At the DFT-LDA level, LiSe2NbO7 (Cmcm, orthorhombic) (remark: doubtful) shows a mean electron mass of 1.38 electron masses. At the vdW-DF-cx level, CaSn3O4 (Cm, monoclinic) shows a mean electron mass of 0.69 electron masses. According to GGA-PBE, sinoite (disilicon dinitride oxide) (ε = +2% along [100], all other strain components zero) has a mean electron mass of 0.45 electron masses. According to GGA-PBE, Hf3SnO8 (Pmm2) has a mean electron mass of 0.45 electron masses. At the GGA-PBEsol level, gaspéite (nickel carbonate) (remark: doubtful) shows a mean electron mass of 5.31 electron masses. At the DFT-LDA level, BiSbSTe2 (R3m) (-2.4% biaxial strain in the (0001) plane) shows a mean electron mass of 0.13 electron masses. At the GGA-PBEsol level, NaIO2H2 (Cmcm, orthorhombic) (remark: doubtful) shows a mean electron mass of 0.69 electron masses. At the BLYP level, ordered Mg0.25Cd0.5Zn0.25S (P3m1, trigonal) shows a mean electron mass of 0.18 electron masses. At the DFT-LDA level, Hf2IrAgSn2 (R3m, rhombohedral) (-1.6% [1-100] uniaxial strain) (remark: doubtful) shows a mean electron mass of 0.45 electron masses. At the rSCAN level, WMoSe2Te2 (P-6m2) (+0.75% biaxial strain in the (0001) plane) (remark: doubtful: the gap is so narrow that the bands may be inverted) shows a mean electron mass of 0.64 electron masses. At the GGA-PBEsol level, ordered Ge1.5Si1.5N4 (C2, monoclinic) shows a mean electron mass of 0.37 electron masses. According to WC, Pb2HfTiO6 (Pmm2) (remark: doubtful) has a mean electron mass of 1.03 electron masses. According to DFT-LDA, LaTiNO2 (Pmma, orthorhombic) (under 15 GPa pressure) has a mean electron mass of 0.44 electron masses. According to GGA-PBE, Ba2ZrPbO6 (P4/mmm) (remark: doubtful: the gap is so narrow that the bands may be inverted) has a mean electron mass of 0.18 electron masses. According to GGA-PBEsol, M'-lutetium tantalate (+2% [010] uniaxial strain) (remark: doubtful) has a mean electron mass of 2.01 electron masses. At the PW91 level, ordered Sn0.25Ge0.75Se0.5S0.5 (Pm, monoclinic) (biaxially strained by +3% in the (001) plane) shows a mean electron mass of 0.29 electron masses.